First-principles data

At the rSCAN level, YSc6InN8 [C2/m, #12] (at 12 GPa) shows a calculated direct band gap of 0.716 eV.
According to HSE06@PBE, WMoO6 [P4/n] has a calculated direct band gap of 2.506 eV.
At the hybrid DFT (HSE06) level, Ca2NCl [P-3m1] shows a calculated direct band gap of 3.404 eV.
According to DFT (r2SCAN), ReO3-type AlF3 (biaxially strained by +1% in the (001) plane) has a calculated direct band gap of 9.365 eV. As measured, unstrained AlF3 (R-3c) has a band gap of 11.0 eV (approximate value).
At the PBEsol+SOC level, wurtzite LaN shows a calculated direct band gap of 1.475 eV.
According to BLYP, Cs2AgSbCl6 double perovskite [Fm-3m] has a calculated direct band gap of 2.373 eV.
According to HSE06@PBE, zincblende ZnTe (+2% biaxial strain in (001), no Poisson relaxation) has a calculated direct band gap of 1.661 eV. In the lab, unstrained ZnTe (F-43m) shows a band gap of 2.26 eV (298 K).
At the mBJ level, PbB2GeO6 [R-3, #148] (biaxially strained by -1% in the (0001) plane) shows a calculated direct band gap of 5.747 eV.
According to PBE+D3(BJ), Bi5SbTe6 [P3m1] (+1.5% biaxial strain in the (0001) plane) (remark: doubtful: the gap is so narrow that the bands may be crossed or inverted) has a calculated direct band gap of 0.104 eV.
According to GLLB-SC, GeSi2N4 [Pm, #6] has a calculated direct band gap of 5.527 eV.
According to DFT (PBEsol), KClF4 [I4/mcm, #140] (using the KBrF4 cell parameters) has a calculated direct band gap of 3.498 eV.
According to HSE06@PBE, Ge3Si3N8 [Imm2, #44] (uniaxial strain ∥ [100]: -4.5%, transverse dimensions constant) has a calculated direct band gap of 3.668 eV.